Within RPBE, the (001) surface of W2AlGeSi2 [P4mm] (slab: large) is found to have a RPBE adsorption energy of C of 1.50 eV, a RPBE adsorption energy of O of -0.96 eV and a difference in energy of adsorption (C minus O) at the GGA-RPBE level of 2.46 eV.
The (100) surface plane of LuPtPb [F$\bar{4}$3m, no. 216] was studied in RPBE, where its RPBE adsorption energy of C equals 3.48 eV, its RPBE-calculated adsorption energy E$_{ads}$ for CH$_{3}$ equals 0.69 eV and its RPBE adsorption energy difference ΔE_C − ΔE_CH$_{3}$ equals 2.79 eV.
Within RPBE, the (112) surface plane of Ru$_{2}$NbGe [I4/mmm, no. 139] (slab: large) is found to have a RPBE adsorption energy of C of 2.06 eV, a RPBE adsorption energy of O of -0.77 eV and a difference in energy of adsorption (C minus O) at the GGA-RPBE level of 2.83 eV.
The (031) surface plane of Pd$_{3}$Sn$_{2}$Ge [Pnma, no. 62] was studied in RPBE, where its RPBE adsorption energy of C equals 4.10 eV, its RPBE-calculated adsorption energy E$_{ads}$ for CH$_{3}$ equals 0.58 eV and its RPBE adsorption energy difference ΔE_C − ΔE_CH$_{3}$ equals 3.52 eV.
The (001) surface plane of ThNiRhGa$_{2}$ [P4/nmm, no. 129] was studied in RPBE, where its RPBE adsorption energy of C equals 2.71 eV.
Within RPBE, the (010) surface plane of LaPtGa$_{2}$ [Cmcm, no. 63] (slab: large) is found to have a RPBE adsorption energy of C of 2.98 eV, a RPBE-calculated adsorption energy E$_{ads}$ for CO of -0.81 eV and a RPBE adsorption energy difference ΔE_C − ΔE_CO of 3.79 eV.
The (0001) surface plane of Al$_{6}$C$_{3}$N$_{2}$ [R$\bar{3}$m, no. 166] was studied in RPBE, where its RPBE adsorption energy of C equals 3.52 eV.
Within RPBE, LaPaAl$_{8}$C$_{8}$ [P$\bar{1}$, no. 2] is found to have a RPBE adsorption energy of C of 1.87 eV.